Computed values

KSbO3 (space group R-3), Ag substituting for K, 1 in 8 / HSE06 hybrid DFT / calculated widest gap in the density of states around EF: 3.707 eV / calculated E_gap (HOMO-LUMO): 3.707 eV
In1 N4 Sc2 Y1 (space group P2/m) / DFT-LDA / calculated widest gap in the density of states around EF: 0.678 eV / calculated E_gap (HOMO-LUMO): 0.678 eV
Sr2MnO4 (space group I4/mmm), neutral Cu interstitial, 28-atom cell / HSE06 hybrid DFT / calculated widest gap in the density of states around EF: 0.473 eV / calculated E_gap (HOMO-LUMO): 0.000 eV / total magnetization of the cell: 1 μB / highest spin magnetic moment among all atomic sites: 3.488 μB
Al2 Ga1 In2 N8 Y3 (space group Cm), Zr at the Y position (site 3 of 3), 1 out of 6 / DFT (PBE) / calculated widest gap in the density of states around EF: 1.103 eV / calculated E_gap (HOMO-LUMO): 0.000 eV